1. AgGaSeTe [No. 8], (010) surface, 7.9-Å-thick slab: optB88-vdW (remark: doubtful: the cells may differ in a second way, such as a distortion that only some of them made, so their differences needn't come from the stated change) near-Fermi-level density of states (DOS, window half-width ≈ 0.2 eV) 0.191 states/eV per atom
2. WTaSi4 [No. 65], (100) surface, 4.6-Å-thick slab: DFT-LDA near-Fermi-level density of states (DOS, window half-width ≈ 0.2 eV) 0.865 states/eV per atom
3. MnFe [No. 123], (110) surface, 6.9-Å-thick slab: DFT (PBEsol) (remark: doubtful) near-Fermi-level density of states (DOS, window half-width ≈ 0.2 eV) 1.729 states/eV per atom
4. FeCo3 [No. 10], (001) surface, 8.1-Å-thick slab: DFT (PBEsol) near-Fermi-level density of states (DOS, window half-width ≈ 0.2 eV) 1.090 states/eV per atom, spin polarisation of the electronic states near the Fermi level -66.21 %, maximum site-projected spin moment 2.650 Bohr magnetons
5. Mg4Ni3 [C2/m], (110) surface, 11.4 Å film: r²SCAN+rVV10 near-Fermi-level density of states (DOS, window half-width ≈ 0.2 eV) 0.625 states/eV per atom
6. TiNiSi4 [No. 166]: DFT (PBE) near-Fermi-level density of states (DOS, window half-width ≈ 0.2 eV) 0.344 states/eV per atom
7. BiInAsSb [No. 160]: DFT (PBEsol) near-Fermi-level density of states (DOS, window half-width ≈ 0.2 eV) 0.573 states/eV per atom
8. rock-salt InAs [Fm-3m], (001) surface, 8.5 Å film: DFT (PBEsol) near-Fermi-level density of states (DOS, window half-width ≈ 0.2 eV) 0.593 states/eV per atom